DFT results

We ran r²SCAN with a full core hole on an O atom (neighbours Zn at 1.88 Å (which has 5 O), Zn at 1.90 Å (4 O), In at 2.05 Å (5 O)) in amorphous indium-zinc oxide (2:1 In:Zn) (undefected host, quenched structure no. 8, broadening width 1 eV, energies corrected to reproduce the experimental peak in ZnO) (remark: such values missed their lab check; a learned potential made the glass) and found that its leading-edge position of the O K-edge XAS at σ_abs = 0.25 Mb is 531.28 eV, its centroid energy of the O K-edge absorption spectrum between 528 and 548 eV is 538.64 eV, its oxygen K-edge absorption peak energy (1st of 5 peaks) is 533.4 eV, its energy of the 2nd of 5 peaks in the O K-edge XANES is 536.3 eV, its oxygen K-edge NEXAFS peak position (3rd peak out of 5) is 540.8 eV and its O K-edge XAS peak position (4th of 5 peaks) is 544.3 eV.

When the reaction Ru(PhEt)(chd)* → Ru(cyclo[C(CH2CH2)CHCHCHCHCH])(chd)* + H* on Ru(10-15) precovered with 11.8 H per nm² (1.69 nm² cell, PhEt: ethylbenzene, chd: 1,3-cyclohexadiene) is calculated with optB88-vdW//rev-vdW-DF2 (remark: the same calculation in rev-vdW-DF2 missed its lab check on clean surfaces' barriers), the coverage-induced shift of the transition-state energy from its clean-surface value, both relative to the gas phase is 2.23 eV.

When the lithium-arsenic pair (Li(i)–As(N)) in α-gallium(III) nitride (most stable geometry for each charge state) is calculated with hybrid DFT (HSE06) (remark: the pair may not be bound; not checked against measurements), the E_f(strained) − E_f(unstrained) for q = +2 at EF = E_VBM, hydrostatic ΔV/V0 = -1.5% is 418 meV, the E_f(strained) − E_f(unstrained) for q = +2 at EF = E_VBM, hydrostatic ΔV/V0 = +1.5% is -407 meV, the change in defect formation energy at -2% biaxial strain in the (001) plane for charge state +2, with the Fermi level at the VBM is 898 meV, the change in defect formation energy at +2% biaxial strain in the (001) plane for charge state +2, with the Fermi level at the VBM is -737 meV, the ΔE_form (-1% strain, uniaxial stress ∥ [100], q = +2, EF at VBM, most stable orientation) is 193 meV and the ΔE_form (+1% strain, uniaxial stress ∥ [100], q = +2, EF at VBM, most stable orientation) is -103 meV.

When the reaction Al-N + H2S → Al-SH + H-N of one molecule with one Al-N bond in glassy AlN (one site picked for a low TS, d(Al–N) = 1.84 Å, CN(attacked Al) = 4 N, CN(leaving N) = 4 Al, ∠Al–N–Al = 87°, 119°, 125° to the bond) is calculated with rev-vdW-DF2 on r²SCAN+rVV10 geometries (remark: barely checked against measurements; a learned potential made the glass; other bonds change too; probably about 0.2 eV too low, to judge by coupled cluster on molecules; the search is unsure in glasses with a metal; the attacked bond doesn't fully break), the relative TS energy ΔETS (w.r.t. the gas-phase reactant and guest-free glass) is 1.95 eV and the activation energy Ea from the lowest-energy pre-reaction state at the bond is 0.70 eV.

When the gas-phase insertion Pt(MeCp)(CH3)3 + SiHCl → Pt(SiHClCH3)(MeCp)(CH3)2 is calculated with ωB97X-D3(BJ), the 298 K reaction entropy at 1 bar is -184.1 J/(mol K) and the reaction zero-point energy change ΔE_ZPE is 11.9 kJ mol⁻¹.

When an In atom (with a share of the trapped electrons; neighbours O at 2.10, 2.18 and 2.26 Å; nearest metal In at 2.85 Å; 2.63 Å from the defect) at interstitial H (charge -1; as a hydroxyl; nearest metals In at 2.6 Å, In at 2.7 Å, In at 2.8 Å, In at 3.5 Å and In at 3.6 Å) in non-crystalline In2O3 is calculated with LAK on r²SCAN geometries (remark: such values missed their lab check, which had only other elements; a learned potential made the glass; the structure isn't a minimum in HSE06; it may ionize in a larger cell; metals trap two of the electrons, and in HSE06 such forms are almost never as stable as charge +1; includes a lasting rearrangement of the glass), the ¹¹⁵In nuclear quadrupole coupling constant (C_Q) is -306 MHz and the ηQ is 0.80.

When H3O⁺-mediated hydrolytic rupture of the Sn–N bond of the oxidized tin nitride surface model Sn(OH)3-NHSn(OH)3 in aqueous acid (extra explicit H2O: 3, etchant: 1 mol/L, reaction type: hydrolysis) is calculated with r²SCAN-D4/SMD//B3LYP-D4 (remark: this method missed its lab check; the change with temperature is unreliable; rough, as its top isn't a saddle; the metal has fewer neighbors than in many solids, so may react far more easily than its film; the metal may hold too few waters; ωB97M-V's barriers on metals are below measured ones; forms with a further bridge, which can be much lower, were left out), the log10 of the per-bond transition state theory rate in s⁻¹ at 80 °C in 1 M etchant is 2.8 and the log10 of the per-bond transition state theory rate in s⁻¹ at 160 °C in 1 M etchant is 4.5.

When the band of the antisymmetric Hf-Cl stretch of Cl bonded to Hf (2 modes per cell) at the reacting site after the step O-H* + HfCl4 → O-HfCl3* + HCl on β-Si3N4(0001) surface terminated with 6.0 OH and 6.0 NH per nm² (slab model with a cell area of 1.5 nm²) is calculated with HSE06-D3(BJ) (remark: not checked against measurements; the product may have lower forms; less sure, as it couples to atoms that were held), the surface-normal component of the infrared intensity per cell is 15 km/mol.

When an In atom (with a share of the trapped electrons; neighbours O at 2.13, 2.17, 2.31 and 2.51 Å; nearest metal In at 2.84 Å; 1.59 Å from the defect) at an O vacancy holding one H (charge -1; as H on metal; the missing O was bonded to 2 In and 2 Zn; nearest metals In at 1.6 Å, In at 2.0 Å, Zn at 2.1 Å, Zn at 3.2 Å and Zn at 3.5 Å) in amorphous oxide with a metal composition of In:Ga:Zn = 5:1:3 is calculated with HSE06 ΔSCF on r²SCAN geometries (remark: not checked against measurements; a learned potential made the glass; metals trap two of the electrons, and in HSE06 such forms are almost never as stable as charge +1; without the cell's charged background, about 0.2 eV higher per unit of positive charge), the In 3d BE shift vs. mean In BE of the defect-free film is 0.01 eV.

When an ordered monolayer of the alkene C12H7F17 (C-H* + R-CH=CH2 → C-CH2CH2R*, R = 1H,1H,2H,2H-perfluorodecyl) on diamond(111) fully terminated by H, one H per top-layer C atom (grafting density 3.65 molecules/nm², 2 per simulation cell) is calculated with rev-vdW-DF2 (remark: this kind of calculation missed its lab check), the coating thickness t (highest atom of the surface before coating to highest atom of the monolayer, H ignored) is 15.0 Å.

When the aqueous-phase hydrolysis of the Hf-O linkage by water in the Hf(OH)3-OHf(OH)3 cluster representing HfO2 (1 further explicit water, in pure water, hydrolysis) is calculated with ωB97M-V/C-PCM//B3LYP-D4 (remark: this method missed its lab check; the metal has fewer neighbors than in many solids, so may react far more easily than its film; the metal may hold too few waters; ωB97M-V's barriers on metals are below measured ones; forms with a further bridge, which can be much lower, were left out), the Gibbs free energy of activation ΔG‡ at 25 °C for the greatest climb from the reactants or any previously reached minimum is 67.1 kJ mol⁻¹ and the per-bond log10 TST rate (rate in s⁻¹) in water alone at T = 25 °C is 1.0.

We ran rev-vdW-DF2 on an ordered monolayer of the thiol C6H5F9S (R-SH → RS* + ½ H2, R = 1H,1H,2H,2H-perfluorohexyl) on pristine (100) facet of Cu (grafting density 3.16 molecules/nm², 1 per simulation cell) (remark: this kind of calculation missed its lab check; without the metal adatoms that real thiolates bind; such tilts were far too large) and found that its θ_tilt of the chains (vs surface normal) is 49 deg.

We ran DFT (r2SCAN) on the P21/c monoclinic phase of Hf0.5Zr0.5O2 with Mg dopants at 6.25% of cation sites and charge-neutralizing O vacancies at 3.12% of sites (εxx = εyy = 0% referred to the polar phase's (111) plane, this phase's own lowest-energy orientation, one SQS realization, Hf15Zr15Mg2O62) (remark: not checked against measurements; the monoclinic phase is strongly distorted) and found that its energy relative to the polar orthorhombic Pca2_1 film is 22.4 meV per formula unit.

When the fluorine-hafnium pair (F(i)–Hf(In)) in monoclinic indium gallium zinc oxide (InGaZnO4) (space group P2/m) (ordered cation arrangement, at the In site with 6 O nearest neighbours, mean distance 2.19 Å, net magnetization 0 μB in charge state +2 and 1 μB in charge state +1) is calculated with hybrid DFT (HSE06) (remark: the same atoms are lower as another defect; from an extrapolated curve; such values missed their lab check), the energy released on relaxing charge state +2 from the equilibrium geometry of charge state +1 to its own is 2.05 eV, the Huang–Rhys factor for lattice relaxation after the charge-state change +1 → +2, evaluated in charge state +2 is 43, the energy released on relaxing charge state +1 from the equilibrium geometry of charge state +2 to its own is 3.95 eV and the Huang–Rhys factor for lattice relaxation after the charge-state change +2 → +1, evaluated in charge state +1 is 120.

We ran DFT-PBEsol on a sulfur substitutional (S(Au)) in face-centered cubic gold (remark: this method missed its lab check) and found that its minimum principal component of the elastic dipole tensor (positive = expansive) is 1.4 eV, its middle principal value of the elastic dipole tensor Pij (positive = expands the crystal) is 1.4 eV and its maximum eigenvalue of the elastic dipole tensor Pij (positive = expansive) is 1.5 eV.

When the reaction MoH2Cp2* + H* → MoH2(Cp)* + CpH* on Si-terminated tetragonal MoSi2(112) precovered with 7.3 H per nm² (periodic surface cell of 1.65 square nanometres) is calculated with harmonic transition-state theory on rev-vdW-DF2 (remark: this method missed its lab check on clean surfaces' barriers; the surface itself rearranges; the path may rise further; only an estimate, as no saddle converged; may be too fast, as any rise to the separated fragments isn't counted), the log10 of the forward rate constant in s⁻¹ at 200 °C, per site at unit coverages is -4.9, the log10 of the forward rate constant in s⁻¹ at 300 °C, per site at unit coverages is -1.8 and the log10 of the forward rate constant in s⁻¹ at 400 °C, per site at unit coverages is 0.3.

We ran RPBE//rev-vdW-DF2 on the decomposition of adsorbed Ta(CH3O)4(NH2) to adsorbed Ta(CH3O)4(NH) and adsorbed H on the nitrogen-terminated (10-11) face of ε-TaN (remark: this method puts whole depositions too far uphill; a bond is so stretched that an adsorbate may be little more than its pieces) and found that its energy of reaction with all species adsorbed separately is -0.89 eV.

We ran RPBE//rev-vdW-DF2 on Zr(N(CH3)2)4 adsorbed on Al-terminated D023-ZrAl3(110) (remark: the same calculation in rev-vdW-DF2 missed its lab check) and found that its ΔE_ads (negative for stable adsorption) is -0.17 eV and its ΔE_form (ref. Zr(s), CH4(g), NH3(g), H2(g)) is 7.45 eV.

When interstitial sulfur in the asymmetric Σ75 52.2° grain boundary (3 -4 0)/(2 -11 10) of body-centred cubic molybdenum (site 49 of 93, sorted from most to least stable with an ML potential, 0.67 solute atoms nm⁻²) is calculated with LAK + Landauer transport (remark: the same calculation in r2SCAN missed its lab check on pure metals' clean boundaries), the ΔRA relative to the clean boundary is 0.050 fΩ m², the specific resistance is 1.05 fΩ m², the mean reflection coefficient for electrons arriving from the (3 -4 0) grain is 54.7 %, the mean reflection coefficient for electrons arriving from the (2 -11 10) grain is 54.0 % and the specific Landauer conductance (per unit area) is 0.5185 ×10¹⁵ S/m².

When the gas-phase protolysis Rh(EtCp)(chd) + CH3OH → Rh(CH3O)(chd) + EtCpH (EtCpH: 1-ethylcyclopentadiene, chd: 1,3-cyclohexadiene) is calculated with PBE0-D3(BJ)//ωB97X-D3(BJ) (remark: the same calculation in ωB97M-V missed its lab check on transition metals' reaction enthalpies), the heat of reaction ΔH at 298 K is 174.4 kJ mol⁻¹.

When W on Si's site near the interface of SiO2 on Si(001) (model 3) (z = 1.4 Å into a-SiO2 (z = 0 at interface 2), bonding neighbors: 4 O) is calculated with hybrid DFT (HSE06) (remark: one site in one model; this method missed its lab check), the A_iso(183W) of the atom with the highest spin population, q = +1 is 111.9 MHz.

When the silicon-calcium pair (Si(Zr)–Ca(Zr)) in monoclinic zirconium oxide (space group P21/c) (charge -1, spin 1/2, about C1 symmetry, nucleus: Zr with 7 O at 2.07 to 2.26 Å, 2.26 Å from the atom with the most spin) is calculated with DD-PBE0 on HSE06 geometries (remark: this charge is never the stable one; the isotropic part lacks core polarization), the ⁹¹Zr anisotropic hyperfine coupling constant b (A∥ = a + 2b) is -0.39 MHz.

When interstitial O at the As core of the perfect 60° dislocation in GaAs (space group F-43m) (Burgers vector 1/2⟨110⟩, line along ⟨110⟩, glide plane (111), core structure: glide set, with a 5/7 ring and a single period, one defect per 16.0 Å of line) is calculated with DFT (r2SCAN) (remark: this method missed its lab check in Si), the binding energy to the dislocation (positive = attractive) at a Fermi level 0.16 eV above the VBM is 1.62 eV and the binding energy to the dislocation (positive = attractive) at a Fermi level 0.72 eV above the VBM is 1.06 eV.

We ran DFT (r2SCAN) on ruthenium at the aluminum position (Ru(Al)) in magnesium aluminum oxide spinel (space group Fd-3m) (remark: the spin is unsure) and found that its local magnetic moment on the Ru atom in charge state 0, within its PAW sphere is 0.88 μB.

When the elementary step Ti(CH3)Cl2* → TiCl2* + CH3* on Ti5Si3(0001) with mixed Si/Ti termination is calculated with optB88-vdW//rev-vdW-DF2 (remark: this method puts whole depositions too far uphill; the program warned about an electronic state), the energy of reaction with all species adsorbed separately is -0.57 eV.

When Ta on Hf's site next to Y on Hf's site in HfO2 (space group Pca21) (charge -1, spin 1/2, about C1 symmetry, nucleus: Hf with 7 O at 2.04 to 2.24 Å, 3.47 Å from the atom with the most spin) is calculated with hybrid DFT (HSE06) (remark: hardly checked against measurements for such a metal; the electron may be partly the host's own; the isotropic part lacks core polarization), the isotropic hyperfine coupling constant of ¹⁷⁷Hf is 10.5 MHz and the dipolar ¹⁷⁷Hf hyperfine coupling constant T (A∥ = a_iso + 2T) is -0.32 MHz.

We ran hybrid DFT (HSE06) on Li on Ga's site next to a vacancy of O in β-Ga2O3 (space group C2/m) (charge +2, spin 1, on the Ga site with 4 O at a mean 1.84 Å and the O site with 3 Ga at a mean 1.91 Å, about Cs symmetry, nucleus: Ga with 4 O at 1.82 to 1.86 Å, 3.3 Å from the atom with the most spin) (remark: the isotropic part lacks core polarization) and found that its isotropic hyperfine parameter a(⁶⁹Ga) is -20.4 MHz and its b(⁶⁹Ga) (axial hf term, A∥ = a + 2b) is 0.41 MHz.

When substitutional gallium (Ga_Hf) near the interface in an amorphous HfO2-on-InGaZn4O7 stack, both layers amorphous (z = 1.0 Å into a-HfO2 (z = 0 at interface 1), bonding neighbors: 7 O) is calculated with DFT (r2SCAN) (remark: one site in one model; the glass itself may hold the carrier; includes a wider rearrangement of the stack; involves a charge at which the stack's own anions bond to each other; not converged with the cell's size; the same calculation in HSE06 missed its lab check), the Fermi level above the amorphous InGaZn4O7 VBM at which charge states +1 and -1 have equal formation energy is 0.59 eV.

We ran r²SCAN+rVV10 on the reaction Hf-O + NH3 → Hf-NH2 + H-O of one molecule with one Hf-O bond in glassy Hf2Si2O5N2 (single typical site: bond length 2.33 Å, Hf under attack with 5 O and 2 N neighbors, departing O with 1 Si and 2 Hf neighbors at 87° and 108° to the bond) (remark: a learned potential made the glass; the attacked bond doesn't fully break) and found that its calculated Γ-point band gap of the cell at the transition state is 3.43 eV and its calculated Γ-point electronic gap of the cell in the reaction's final state is 3.45 eV.

When a Ga atom (bonded to 5 O at 1.87 to 2.02 Å) in amorphous indium-gallium oxide (2:1 In:Ga) (defect-free quenched configuration #8) is calculated with DFT (r2SCAN) (remark: such values missed their lab check; a learned potential made the glass), the gallium-71 quadrupolar coupling C_Q is -10.7 MHz and the ηQ is 0.07.

We ran rev-vdW-DF2 on the surface reaction of Cu(1-dimethylamino-2-propoxide)2*, Cu(dmap)2* → Cu(CH3N(CH3)CH2CH(CH2)O)(dmap)* + H*, on Al-terminated θ-CuAl2(001) with 2.7 CH3CH(CH2)CH3 per nm² already adsorbed (1.83 nm² cell, dmap: 1-dimethylamino-2-propoxide) (remark: this method missed its lab check on clean surfaces' barriers; the surface itself rearranges; the layer rearranges into a higher form than its reference, and a lower one may exist; the search may have missed a lower arrangement of the layer) and found that its forward activation barrier from the adsorbed reactant is 1.77 eV.

When C at the Σ13 (510)[001] symmetric tilt grain boundary in bcc W (one solute atom per 0.77 nm²) is calculated with DFT (r2SCAN) (remark: not checked against measurements; the fracture surfaces are metastable), the FS segregation energy with the solute in its most stable site on either fracture surface, interstitial site in bulk W as zero (negative = bound) is -3.82 eV.